{"formula": "Fe2NiB3", "sg": "R32", "xc": "r²SCAN", "remark": "doubtful: the cell is unstable against strain in DFT", "elastic stiffness c11 [GPa]": 251.3, "elastic stiffness c12 [GPa]": 307.3, "elastic stiffness c13 [GPa]": 222.4, "elastic stiffness c33 [GPa]": 558.8, "elastic stiffness c44 [GPa]": 191.3}
{"formula": "CrNb7", "sg": "I4/mmm, #139", "xc": "PET-OMat-S (machine-learned potential)", "elastic stiffness c11 [GPa]": 178.0, "elastic stiffness c12 [GPa]": 194.0, "elastic stiffness c13 [GPa]": 145.6, "elastic stiffness c33 [GPa]": 225.4, "elastic stiffness c44 [GPa]": -7.72}